DFT results

Compound & Case & Method & Remark & ΔE$_{B}$(Ga 1s, initial state) with respect to the pristine-film Ga average [eV] & Initial-state Ga 1s core-level shift (CLS) from the same atom's binding energy in the pristine structure [eV] \\
\hline
amorphous phase of In-Ga-Zn-O with 2:3:1 cation stoichiometry & Ga atom (bonded to 5 O; 3.95 Å from the defect) at interstitial H (charge -1; as a hydroxyl; nearest metals Ga at 2.3 Å, Zn at 2.5 Å, In at 2.6 Å, Ga at 3.1 Å and In at 3.1 Å) & r2SCAN & not checked against measurements; a learned potential made the glass; metals trap two of the electrons, and in HSE06 such forms are almost never as stable as charge +1; includes a lasting rearrangement of the glass; without the cell's charged background, about 0.2 eV higher per unit of positive charge; with the core hole its sign may differ & 0.18 & 0.25 \\
Ga-Zn-O in the amorphous phase (Ga:Zn at. ratio 5:1) & Ga atom (with a share of the trapped electrons; neighbours O at 1.86, 1.91 and 1.93 Å; nearest metal Ga at 2.54 Å; 3.04 Å from the defect) at interstitial H (charge -1; as a hydroxyl; nearest metals Ga at 2.3 Å, Ga at 2.3 Å, Zn at 3.0 Å, Ga at 3.0 Å and Ga at 3.1 Å) & r2SCAN & not checked against measurements; a learned potential made the glass; the structure isn't a minimum in HSE06; metals trap two of the electrons; without the cell's charged background, about 0.2 eV higher per unit of positive charge; with the core hole its sign may differ & -0.10 & 0.22 \\
amorphous Ga-Zn oxide (Ga:Zn = 2:1) & Ga atom (bonded to 4 O; 3.77 Å from the defect) at an O vacancy (charge +2; the missing O was bonded to 2 Ga and 1 Zn; nearest metals Zn at 1.9 Å, Ga at 2.5 Å, Ga at 2.8 Å, Ga at 2.8 Å and Ga at 3.2 Å) & r2SCAN & not checked against measurements; a learned potential made the glass; without the cell's charged background, about 0.2 eV higher per unit of positive charge; with the core hole its sign may differ & 0.19 & 0.15 \\
In-Ga-O in the amorphous phase (In:Ga at. ratio 1:5) & Ga atom (bonded to 5 O; 3.25 Å from the defect) at interstitial H (charge -1; as a hydroxyl; nearest metals Ga at 2.2 Å, Ga at 2.3 Å, In at 2.7 Å, Ga at 3.3 Å and Ga at 3.6 Å) & r2SCAN & not checked against measurements; a learned potential made the glass; the structure isn't a minimum in HSE06; it may ionize in a larger cell; metals trap two of the electrons, and in HSE06 such forms are almost never as stable as charge +1; without the cell's charged background, about 0.2 eV higher per unit of positive charge; with the core hole its sign may differ & 0.06 & -0.10 \\
Ga$_{2}$O$_{3}$ in the amorphous state & Ga atom (bonded to 4 O; to 5 O without the defect; 2.38 Å from the defect) at an O vacancy (charge +2; the missing O was bonded to 3 Ga; nearest metals Ga at 1.9 Å, Ga at 2.4 Å, Ga at 2.7 Å, Ga at 3.0 Å and Ga at 3.2 Å) & r2SCAN & not checked against measurements; a learned potential made the glass; without the cell's charged background, about 0.2 eV higher per unit of positive charge; with the core hole its sign may differ & 0.40 & 0.37 \\
Ga-Zn-O in the amorphous phase (Ga:Zn at. ratio 1:1) & Ga atom (bonded to 4 O; 3.80 Å from the defect) at an O vacancy with one H 3.9 Å away (charge -1; as H on metal; the missing O was bonded to 3 Ga; the metals nearest to the vacant site are Ga at 1.3 Å, Ga at 1.5 Å, Zn at 1.8 Å, Zn at 3.2 Å and Zn at 3.3 Å) & r2SCAN & not checked against measurements; a learned potential made the glass; metals trap two of the electrons; without the cell's charged background, about 0.2 eV higher per unit of positive charge; with the core hole its sign may differ & -0.19 & -0.09 \\
amorphous phase of In-Ga-Zn-O with 1:4:1 cation stoichiometry & Ga atom (bonded to 4 O; 2.80 Å from the defect) at interstitial H (charge -1; as a hydroxyl; nearest metals Ga at 2.5 Å, Ga at 2.6 Å, In at 2.8 Å, Ga at 2.8 Å and Ga at 3.6 Å) & r2SCAN & not checked against measurements; a learned potential made the glass; metals trap two of the electrons, and in HSE06 such forms are almost never as stable as charge +1; without the cell's charged background, about 0.2 eV higher per unit of positive charge; with the core hole its sign may differ & -0.04 & -0.12 \\
In-Ga-O in the amorphous phase (In:Ga at. ratio 1:1) & Ga atom (neighbours O at 1.81, 1.83, 1.83 and 1.84 Å; nearest metal Ga at 3.10 Å; 2.43 Å from the defect) at interstitial H (charge +1; as a hydroxyl; nearest metals Ga at 2.4 Å, Ga at 2.5 Å, In at 2.6 Å, In at 2.6 Å and In at 2.7 Å) & r2SCAN & not checked against measurements; a learned potential made the glass; without the cell's charged background, about 0.2 eV higher per unit of positive charge; with the core hole its sign may differ & 0.15 & 0.25 \\
amorphous In-Ga oxide (In:Ga = 1:2) & Ga atom (bonded to 4 O; 3.48 Å from the defect) at an O vacancy (charge +2; the missing O was bonded to 1 In and 3 Ga; nearest metals Ga at 1.8 Å, Ga at 2.3 Å, In at 2.8 Å, Ga at 3.2 Å and Ga at 3.5 Å) & r2SCAN & not checked against measurements; a learned potential made the glass; without the cell's charged background, about 0.2 eV higher per unit of positive charge; with the core hole its sign may differ & 0.01 & -0.20 \\
low-density a-InGaZnO$_{4}$ model with ρ = 5.53 g·cm⁻³ & Ga atom (bonded to 4 O; to 5 O without the defect; 2.07 Å from the defect) at an O vacancy with one H 4.3 Å away (charge +1; as H on metal; the missing O was bonded to 3 Ga and 1 Zn; the metals nearest to the vacant site are Ga at 2.1 Å, Zn at 2.2 Å, Ga at 2.4 Å, Ga at 2.5 Å and Ga at 3.1 Å) & r2SCAN & not checked against measurements; a learned potential made the glass; the structure isn't a minimum in HSE06; without the cell's charged background, about 0.2 eV higher per unit of positive charge; with the core hole its sign may differ & 0.42 & 0.52 \\
amorphous phase of In-Ga-Zn-O with 1:3:6 cation stoichiometry & Ga atom (bonded to 4 O; 3.36 Å from the defect) at interstitial H (charge -1; as H on metal; nearest metals Zn at 1.6 Å, Zn at 1.8 Å, Zn at 2.6 Å, Ga at 2.9 Å and Ga at 3.4 Å) & r2SCAN & not checked against measurements; a learned potential made the glass; usually not the lowest form at this charge; includes a lasting rearrangement of the glass; without the cell's charged background, about 0.2 eV higher per unit of positive charge; with the core hole its sign may differ & 0.07 & 0.03 \\